Simulation summary

crystal & theory & remark & distance to the nearest W atom (at its lowest site) [Å] & height above the clean surface's outermost atom (at its lowest site) [Å] & Bader charge (at its lowest site) [e] & magnitude of its Hirshfeld spin moment (at its lowest site) [μB] \\
\hline
one W adatom on W(110) with substitutional In at x = 0.25 in the first atomic layer & r2SCAN+rVV10 & the adatom is metastable, as it's lower once it enters or rearranges the surface; the added element's arrangement is assumed & 2.47 & 1.17 & -0.22 & 0.00 \\
single Pt atom adsorbed on the bare (001) surface of W$_2$N in the tetragonal β-Mo$_2$N structure & rev-vdW-DF2 & the surface is metastable, as it has a lower form & 2.70 & 1.50 & -0.77 & 0.00 \\